DFT results

According to r2SCAN+D3(BJ)-ATM, a substitutional chlorine impurity at the iodine site (Cl_I) in ZrIBr2 (Amm2, orthorhombic) (1 in every 8 substituted) has a calculated largest E_g near the Fermi energy of 1.148 eV and a calculated highest occupied to lowest unoccupied eigenvalue gap of 0.327 eV.
At the rVV10 level, W2Mo3S4Se6 (Cm, monoclinic) shows a calculated largest E_g near the Fermi energy of 0.857 eV and a calculated highest occupied to lowest unoccupied eigenvalue gap of 0.857 eV.